Simulation summary

According to DFT-PBE, Ni2MnSn [Fm-3m] (on the lattice of Ni2MnGa) has a DOS within ~0.2 eV of EF of 0.653 states/eV per atom, a mean Fermi velocity ⟨vF⟩ of 4.309 10⁵ m/s, a spin polarization P close to the Fermi level of -30.56 % and a max. atomic spin moment ms of 3.304 Bohr magnetons. According to r²SCAN+rVV10, MnFeCo3Pd3 [Pmmm] has a DOS within ~0.2 eV of EF of 0.634 states/eV per atom, a spin polarization P close to the Fermi level of -55.88 % and a max. atomic spin moment ms of 3.511 Bohr magnetons. At the r²SCAN+SOC level, ThB6 [No. 221] shows a DOS within ~0.2 eV of EF of 0.207 states/eV per atom. At the DFT (LDA) level, Hf2V3N5 [No. 166] shows a DOS within ~0.2 eV of EF of 0.663 states/eV per atom.